First-principles data

r2SCAN0 gives LaLuY<sub>2</sub>O<sub>6</sub> (space group Pm, No. 6) (remark: doubtful: it includes the strain energy of another functional's geometry) a formation energy referenced to the P2/m phases of LaYO<sub>3</sub> and LuYO<sub>3</sub> of 4.732 meV atom⁻¹.